r2SCAN meta-GGA run on Cu₄TiTe₃S in Cm, monoclinic finished: formation energy = -0.4 eV per atom
DFT (PBEsol) run on Cd₅In₂S₈ in I4̄m2, tetragonal finished: formation energy = -0.6 eV per atom
r²SCAN+D3(BJ) run on CsPbBiF6 in P312 (remark: doubtful: it includes the strain energy of another functional's geometry) finished: formation energy = -2.6 eV per atom
PET-MAD-S 1.6 (machine-learned potential) run on LiAgLuBiTe₄ in P2/m, monoclinic finished: formation energy = -0.8 eV per atom
SCAN+rVV10 run on Sn₅Ge₄Pb₃ in P3m1, trigonal finished: formation energy = 0.1 eV per atom
HSE06 hybrid DFT run on CdSnO₃ (cadmium metastannate) in Cmcm, orthorhombic finished: formation energy = -1.4 eV per atom
r2SCAN meta-GGA run on Li₄AgCl₅ in R3m, rhombohedral finished: formation energy = -1.8 eV per atom
DFT (PBEsol) run on In₂Ga₄P₃As₃ in P3m1, trigonal finished: formation energy = -0.3 eV per atom